First-principles data

Calculations on Ba₄PbHf₅O₁₅ (P4/mmm) with DFT-PBE yield a ρ_calc of 8.545 g/cm³, an average nearest-neighbor distance of 2.264 Å, a unit-cell parameter a of 4.188 Å, a unit cell dimension c of 20.93 Å and a mean distance d_avg of the 6 nearest atoms from the Hf site of 2.094 Å.

Calculations on CdInAlO₄ (R3m) (on the lattice of MgInAlO4) with DFT-r2SCAN (remark: without LO-TO splitting) yield a highest phonon wavenumber at q = 0 (without LO–TO splitting) of 859 1/cm.

With PW91, we obtain for β-Ge3N4 (P63/m) an E_f of 0.00 eV atom⁻¹. In the lab, Ge3N4 (phase not stated) shows a formation enthalpy of -15.7 kcal/mol (298 K).

Calculations on an atomically thin sheet of CdBr₂ with HSE06@PBE yield a calculated bandgap energy of 4.30 eV.

Calculations on ScHfMo2Ga2 (Amm2) with PET-OMAD-S (machine-learned potential) (remark: without LO-TO splitting) yield a highest phonon wavenumber at q = 0 (without LO–TO splitting) of 318 1/cm.

Calculations on ZnGeO₂ (Cmc2₁) with HSE06@PBE yield a calculated bandgap energy of 2.38 eV.

With DFT-r2SCAN, we obtain for TiZr3O8 (I4/mmm) a mean atomic volume of 10.6 Å³/atom.

With DFT-PBE, we obtain for 8H-ZnS (+4.5% uniaxial strain along [0001]) a mean lateral strain ε_lat of -0.925 %.

With DFT-PBEsol, we obtain for Ti2SnO6 (C2) (+2% biaxial strain in the (001) plane) (remark: doubtful) a me* of 1.60 m_e.

With SevenNet-0 (machine-learned potential), we obtain for TaMoCuAl₅ (P4/mmm) (-1% biaxial strain in the (001) plane) a mean atomic volume of 15.1 Å³/atom.

With PET-MAD-S 1.6 (machine-learned potential), we obtain for Ag₃Zn₂ (R3̄m) an E_f of 0.00 eV atom⁻¹.

Calculations on Nb5Ge3 (I4/mcm) (+1% biaxial strain in the (001) plane) with DFT-r2SCAN yield an average DOS within approximately ±0.4 eV of the Fermi level of 0.407 states/eV per atom, an energy relative to the unstrained structure of 3.702 meV per atom and a half-trace of the in-plane stress tensor (compression negative) of 3.608 GPa.